DFT results

- OH adsorbed on amorphous HfO2 with 6.7 OH per nm², coverage 0.84 per nm², intact: rev-vdW-DF2//r2SCAN+rVV10 (remark: not checked against measurements; one small patch, and a learned potential made the glass) adsorption energy E<sub>ads</sub> (negative = exothermic) -1.70 eV
- pyrrolidine adsorbed on hydroxylated α-Al2O3(0001), with 15.3 bridging OH per nm², coverage 0.73 per nm², intact: r2SCAN+rVV10 (remark: not checked against measurements) adsorption energy E<sub>ads</sub> (negative = exothermic) -0.69 eV
- SiH3(NiPr2) adsorbed on bare anatase TiO2(101), coverage 0.86 per nm², intact: HSE06-D3//r2SCAN+rVV10 (remark: not checked against measurements) adsorption energy E<sub>ads</sub> (negative = exothermic) -1.06 eV
- BuOH adsorbed on amorphous SiO2 with 4.1 Si-CH3 per nm², coverage 0.69 per nm², intact: HSE06-D3//r2SCAN+rVV10 (remark: not checked against measurements; one small patch, and a learned potential made the glass) adsorption energy E<sub>ads</sub> (negative = exothermic) -0.66 eV
- CO on Si(100)(2×1) with a single NH<sub>2</sub> and a single H on each dimer, the NH<sub>2</sub> groups aligned on one side of the row, coverage 0.85 per nm², intact: RPBE-D3//r2SCAN+rVV10 (remark: not checked against measurements; at best metastable, as a reacted form is lower in r2SCAN+rVV10) adsorption energy E<sub>ads</sub> (negative = exothermic) -0.15 eV
- H<sub>2</sub> adsorbed on the Si-terminated HfSi(210) surface (b < c < a): optB88-vdW//rev-vdW-DF2 (remark: the same calculation in rev-vdW-DF2 missed its lab check) E<sub>ads</sub> (negative if bound) -0.37 eV
- SiMe3(NMe2) adsorbed on GaN(0001), with OH on three in four of the top Ga atoms and H2O on the rest, coverage 0.95 per nm², intact: r2SCAN+rVV10 (remark: not checked against measurements; the slab has an unscreened polarization field; the surface is metastable, as it has a lower form; at best metastable, as a reacted form is lower in r2SCAN+rVV10) adsorption energy E<sub>ads</sub> (negative = exothermic) -0.67 eV
- HfCl4 adsorbed on bare β-Si3N4(0001), coverage 0.67 per nm², intact: CCSD(T)-corrected RPA+rSE//r2SCAN+rVV10 (remark: not checked against measurements; partly dissociated, with a bond stretched by over 18%; the surface is metastable, as it has a lower form) adsorption energy E<sub>ads</sub> (negative = exothermic) -5.92 eV